Task: estimate the r2SCAN result for an O atom (bonded to 1 In, 1 Ga and 2 Zn; 3.01 Å from the defect) at an O vacancy holding one H (charge -1; as H on metal; the missing O was bonded to 3 In; nearest metals In at 1.9 Å, In at 2.0 Å, In at 2.2 Å, Zn at 3.0 Å and In at 3.1 Å) in amorphous-phase InGaZnO4 (remark: not checked against measurements; a learned potential made the glass; it may ionize in a larger cell; metals trap two of the electrons, and in HSE06 such forms are almost never as stable as charge +1; without the cell's charged background, about 0.2 eV higher per unit of positive charge; with the core hole its sign may differ).
Answer: O 1s XPS binding energy shift (initial-state approximation) referenced to the mean of all O sites in the defect-free film 0.61 eV and initial-state chemical shift of the O 1s XPS binding energy from the same atom's defect-free value 0.23 eV